We ran HSE06 on Ta on Ga's site in zinc-blende GaAs [F-43m] (charge 0, spin 1, about Td symmetry, nucleus: Ta with 4 As at 2.52 Å, part of the defect and with the most spin) and found that its site spin magnetisation (Voronoi-cell integration) is 1.515 electrons, its integrated s spin density inside the atomic PAW sphere is 0.252 electrons, its PAW-sphere p spin population of the atom is -0.001 electrons, its integrated d spin density inside the atomic PAW sphere is 1.183 electrons and its f-electron spin density integrated over the atomic PAW sphere is -0.001 electrons.
We ran r2SCAN+rVV10 on the band of the Si-O stretch of O bonded to Hf and Si (mixed with the Hf-O stretch of O bonded to Hf and Si; one mode per cell) at the reacting site before the step O-HfBr3* + NH3 → O-HfBr2(NH2)* + HBr (earlier: HfBr4 binds at O-H and loses Br as HBr) on α-cristobalite SiO2(101) surface with 4.9 single silanol groups per nm² (1.6 nm² cell) (remark: not checked against measurements) and found that its IR band intensity per simulation cell (electric field along the surface normal) is 390 km/mol.
We ran HSE06 on Hf-site Ga near the a-HfO2/a-In3GaZn2O8 interface (0.1 Å into the amorphous In3GaZn2O8 from interface 1, at a site bonded to 6 O, Fermi level at the VBM of amorphous In3GaZn2O8, against α-Ga and hcp Hf) (remark: one site in one model; a hybrid's energy for a metal is a doubtful reference; not checked against measurements) and found that its formation energy of the +1 charge state is 5.24 eV, its formation energy of the 0 charge state is 6.91 eV and its formation energy of the -1 charge state is 7.84 eV.
When Mo(CO)6 adsorbed on bare wurtzite ZnO(10-10) (coverage 0.75 per nm², intact) is calculated with r2SCAN+rVV10, the energy cost of deforming the surface to its adsorbed geometry is 1.39 eV, the distortion energy of the adsorbate, E_dist,ads is 1.59 eV, the adsorbate-surface interaction energy E_int at the adsorbed geometry is -4.51 eV and the dispersion component of the adsorption energy from the nonlocal correlation functional is -0.62 eV.
We ran harmonic transition-state theory on optB88-vdW//rev-vdW-DF2 on the reaction Ir(EtCp)(cod)* → Ir(EtCp)* + cod* on Ir(111) precovered with 0.6 (EtCp) per nm² (1.61 nm² cell, cod: 1,5-cyclooctadiene) (remark: the same calculation in rev-vdW-DF2 missed its lab check on clean surfaces' barriers; a lower path, on which other bonds change too, may exist; DFT didn't follow the whole path; may be too fast, as any rise to the separated fragments isn't counted) and found that its log10 of the forward rate constant in s⁻¹ at 200 °C is -5.5, its log10 of the forward rate constant in s⁻¹ at 300 °C is -2.2, its log10 of the forward rate constant in s⁻¹ at 400 °C is 0.2 and its log₁₀ of the reaction probability per gas-surface collision at 300 °C, without blocking by the layer is -7.0.
When LuAlSi [Cmcm] is calculated with r²SCAN (remark: not checked against measurements), the total Fermi surface area, summed over both spins is 16.5 Å⁻², the mean Fermi velocity vF is 7.77 ×10⁵ m/s and the N(EF) is 0.262 states/(eV atom).
We ran r2SCAN+rVV10 on an O atom (in C2H3O2; bonded to C, and to Sn of the surface) of the adsorbed product of the step OH* + AcOH → OAc* + H2O on hydroxylated rutile SnO2(110), with 4.7 terminal OH and 4.7 bridging OH per nm² (coverage 0.78 per nm²) (remark: the product may have lower forms) and found that its internuclear distance of the oxygen-carbon bond is 1.30 Å, its distance from adsorbate O to the bonded surface Sn atom is 2.06 Å and its z − z(top heavy atom of the adsorbate-free surface) is 0.1 Å.
We ran r2SCAN+rVV10 on a 3-atom Nb cluster on bare CoSi2(111), ending in a Si-Co-Si trilayer (remark: this method missed its lab check; reactions weren't searched for, so a lower one may exist) and found that its energy of the configuration with broken surface bonds relative to the lowest-energy intact one is -1.39 eV.
We ran rev-vdW-DF2 on an ordered monolayer of the carboxylic acid C13H26O2 (R-COOH → RCOO* + ½ H2, R = dodecyl) on bare θ-TaN(0001), ending in Ta (3.84 molecules per nm², 2 per cell) (remark: this kind of calculation missed its lab check; a carboxylate has bent over, and binds through its carbon too) and found that its SAM thickness (uncoated surface's top atom to molecules' top atom, H atoms excluded) is 12.5 Å.
When a boron monovacancy neighboring silicon on the boron site (V_B–Si_B) in c-BN (charge 0, spin 1, about Cs symmetry, nucleus: B with 4 N at 1.52 to 1.58 Å, 1.52 Å from the atom with the most spin) is calculated with PBEsol on HSE06 geometries, the ¹¹B Fermi contact term A_iso is -7.01 MHz, the ¹¹B anisotropic hyperfine constant b (A∥ = a + 2b) is 1.22 MHz, the ¹¹B quadrupolar coupling constant CQ is 0.38 MHz and the site spin magnetisation (Voronoi-cell integration) is -0.001 electrons.
When phosphorus on the nitrogen site neighboring fluorine on the nitrogen site (P_N–F_N) in wurtzite GaN [P6_3mc] (charge +1, spin 1/2, about C1 symmetry, nucleus: Ga with 4 N at 1.94 to 1.95 Å, 3.14 Å from the atom with the most spin) is calculated with PBEsol on HSE06 geometries (remark: this charge is never the stable one), the ⁶⁹Ga nuclear quadrupole coupling eQV_zz/h is 4.92 MHz and the site spin magnetisation (Voronoi-cell integration) is 0.009 electrons.
When an O atom (bonded to 1 In and 2 Zn; 2.90 Å from the defect) at interstitial H (charge -1; as a hydroxyl; nearest metals In at 2.7 Å, Zn at 2.7 Å, Zn at 2.7 Å, Ga at 2.9 Å and Zn at 3.0 Å) in amorphous phase of In-Ga-Zn-O with 2:1:2 cation stoichiometry is calculated with r²SCAN (remark: not checked against measurements; a learned potential made the glass; metals trap two of the electrons, and in HSE06 such forms are almost never as stable as charge +1; includes a lasting rearrangement of the glass; without the cell's charged background, about 0.2 eV higher per unit of positive charge; with the core hole its sign may differ), the initial-state O 1s core-level binding energy shift relative to the O average in the defect-free film is -0.47 eV and the ΔEB(O 1s, initial state) with respect to the same site in the defect-free cell is -0.71 eV.
We ran rev-vdW-DF2 on the reaction Ti(CH3)2Cp2* → Ti(cyclo[CCHCHCHCH])(CH3)2(Cp)* + H* on Si-terminated C54-TiSi2(111) precovered with 2.8 (Cp) per nm² (1.82 nm² cell) (remark: this method missed its lab check on clean surfaces' barriers; the surface itself rearranges) and found that its energy barrier for the surface reaction from the adsorbed initial state is 1.51 eV, its apparent activation barrier, referenced to the gas-phase reactant is 0.76 eV and its ΔΔE_TS (covered − clean, each vs. gas phase) is 0.46 eV.
When scandium on the magnesium site neighboring boron on the magnesium site (Sc_Mg–B_Mg) in rock-salt MgO (charge 0, C1 symmetry) is calculated with RPBE at r2SCAN's lattice, the mean B–O distance (defect B to 2 O neighbours) is 1.508 Å.
We ran PBEsol ΔSCF on r2SCAN+rVV10 geometries on a C atom (bonded to 3 H and Si; C-Si 1.87 Å) of intact adsorbed SiMe3(NMe2) on (2×2) adatom and rest-atom reconstruction of bare Si(111) (coverage 0.65 per nm²) (remark: its lab check passed, but had no case like this; the real surface's full reconstruction is left out) and found that its binding energy Eb of the carbon 1s level with respect to the vacuum level of the surface without adsorbates (calibrated to one measured line) is 290.56 eV.
We ran transition-state theory on HSE06-D3(BJ)//r2SCAN+rVV10 on the etch step (*Ge)2(*SiH)Ge• + HCl(g) → (*Ge)2(*SiH)GeCl + H(g) (the dangling bond taking Cl from HCl) on dimerized Si0.5Ge0.5(100)-(2×1) with all dimer atoms singly capped by hydrogen (1.22 nm² cell) (remark: this method missed its lab check on barriers; one random arrangement of the alloy; semilocal DFT tends to lower or remove radicals' barriers) and found that its log10 of the reaction rate per free site in s⁻¹ from the gas phase at 1 Torr and 25 °C is -8.9, its log10 of the reaction rate per free site in s⁻¹ from the gas phase at 1 Torr and 250 °C is -3.2, its log10 of the reaction rate per free site in s⁻¹ from the gas phase at 1 Torr and 600 °C is 0.0, its common logarithm of the rate coefficient in s⁻¹ for crossing the barrier from the adsorbed state at 25 °C is -3.9, its common logarithm of the rate coefficient in s⁻¹ for crossing the barrier from the adsorbed state at 250 °C is 3.5 and its common logarithm of the rate coefficient in s⁻¹ for crossing the barrier from the adsorbed state at 600 °C is 7.6.
We ran rev-vdW-DF2 on CCHCHC(O)CCHCHC on the (111) surface of platinum and found that its shortest adsorbate-to-substrate C–Pt bond distance is 1.98 Å, its maximum C–C bond distance in the adsorbate is 1.55 Å and its C–O bond length in the adsorbate is 1.22 Å.
When the band of the wag of CH2 bonded to two Mo and O (one mode per cell) at the reacting site after the step OMe* → H2C=O* + H* (earlier: OMe is adsorbed alone) on clean (110) surface of molybdenum (1.1 nm² cell) is calculated with r2SCAN+rVV10 (remark: such values missed their lab check in r2SCAN+rVV10; the product may have lower forms), the wave number (harmonic) is 1179 1/cm and the vibrational wavenumber in the harmonic approximation with hydrogen exchanged for deuterium is 911 1/cm.
We ran harmonic transition-state theory on optB88-vdW//rev-vdW-DF2 on the reaction Ru(CH2CHCH2)2(cod)* → Ru(CH2CHCH2)(CH2CHCH)(cod)* + H* on Ru(0001) precovered with 7.5 O per nm² (1.59 nm² cell, cod: 1,5-cyclooctadiene) (remark: the same calculation in rev-vdW-DF2 missed its lab check on clean surfaces' barriers; any barrier to entering the layer is left out; may be too fast, as any rise to the separated fragments isn't counted) and found that its log₁₀ of the reaction probability per gas-surface collision at 300 °C, without blocking by the layer is 0.0.
When diffusion of the interstitial B along the coincidence interface of tetragonal MoSi2(110) with N-terminated TiN(111) (matched at 4:9 surface cells, rotated by 0.1°, TiN strained by 0.9% and 0.6%) is calculated with RPBE (remark: the same calculation in r2SCAN missed its lab check; an idealized interface; some host atoms leave their sites in the lowest form), the segregation energy relative to the same defect in bulk MoSi2 (negative = favourable) is -2.48 eV.
When BeSe [F-43m] (in tension along [110], other stresses relaxed) is calculated with r²SCAN, the transverse strain along [001] at 15% tensile strain is -6.3 %, the transverse strain along [001] at 17.5% tensile strain is -7.3 %, the transverse strain along [001] at 20% tensile strain is -8.4 %, the transverse strain along [001] at 22.5% tensile strain is -9.5 %, the transverse strain along [001] at 25% tensile strain is -10.4 % and the transverse strain along [001] at 27.5% tensile strain is -11.5 %.
When gaseous InBr3(C2H4) (name: tribromo(ethylene)indium) is calculated with binary-encounter-Bethe (BEB) theory on G0W0 levels//ωB97X-D3(BJ) (remark: not checked against measurements), the electron-impact total ionization cross section (TICS) at 12 eV is 1.19 Å², the electron-impact total ionization cross section (TICS) at 15 eV is 4.71 Å², the electron-impact total ionization cross section (TICS) at 20 eV is 9.97 Å², the electron-impact total ionization cross section (TICS) at 30 eV is 16.6 Å², the electron-impact total ionization cross section (TICS) at 50 eV is 21.4 Å² and the electron-impact total ionization cross section (TICS) at 70 eV is 21.9 Å².
When the reaction CH2CHCHCCH2* → CH2CCHCCH2* + H* on Al/Cu-terminated η2-CuAl(001) (axes b < c < a) is calculated with optB88-vdW//rev-vdW-DF2 (remark: the same calculation in rev-vdW-DF2 missed its lab check), the energy barrier for the surface reaction from the adsorbed initial state is 1.45 eV and the apparent activation barrier, referenced to the gas-phase reactant is -1.21 eV.
We ran r2SCAN with a full core hole on an O atom (neighbours Zn at 1.97 Å (which has 4 O), Zn at 2.00 Å (4 O), Zn at 2.03 Å (4 O), Zn at 2.15 Å (4 O); 2.53 Å from the defect) at an O vacancy (charge +2; the missing O was bonded to 4 Zn; nearest metals Zn at 2.2 Å, Zn at 2.4 Å, Zn at 2.5 Å, Zn at 2.8 Å and Zn at 3.5 Å) in amorphous indium zinc oxide with an atomic In:Zn ratio of 1:3 (1 eV broadening, energy scale calibrated to ZnO's measured peak) (remark: not checked against measurements; a learned potential made the glass) and found that its absolute height of the 1st of 2 peaks in the oxygen K-edge absorption spectrum is 1.12 Mb and its O K-edge XANES peak height (absolute cross section, 2nd of 2 peaks) is 0.46 Mb.